## Ga3Al4As7 (R3m), R3m order with 14% unlike pairs
PET-OMAD-S+D3(BJ) (machine-learned potential) results
energy relative to the R3m order with 29% unlike pairs: -0.948 meV/atom